Computed values

compound, space group, case, functional, remark, formation energy [eV]
ordered W0.75Mo0.25, #139, "neutral tungsten vacancy defect (site 3 of 3), 32-site supercell, μ_W at the W-rich limit", r²SCAN+SOC, -, 3.68
AlGaNP, #156, "neutral gallium vacancy defect, 36-atom supercell, elemental reference states", LDA, doubtful: it includes the strain energy of another functional's geometry, 3.27
ordered Sn0.2Ge0.6Si0.2, #8, "neutral germanium vacancy defect (next to 3 Si and 1 Sn), 30-atom supercell, elemental reference states", r2SCAN, -, 1.81
ordered Ge0.5625Si0.4375, #25, "neutral germanium vacancy defect (site 6 of 9), 32-site supercell, μ_Ge at the Ge-rich limit", optPBE-vdW, doubtful: it includes the strain energy of another functional's geometry, 2.11
YGeBi, Cmcm, "neutral Y vacancy, 30-atom cell, from the pure elements", r2SCAN, doubtful, 3.41
Sn3GeS2Se6, #156, "neutral antisite sulfur on the selenium sublattice (site 2 of 6), 36-atom supercell, elemental reference states", HSE06+D3(BJ), doubtful: it includes the strain energy of another functional's geometry, -0.23
Sn4TaS7Se3, #156, "neutral sulfur interstitial, 45-atom supercell, elemental reference states", rVV10, -, 1.17
Zr5C4N, #71, "neutral zirconium vacancy defect (site 3 of 3), 30-atom supercell, elemental reference states", PET-MAD-S 1.6 (machine-learned potential), -, 7.35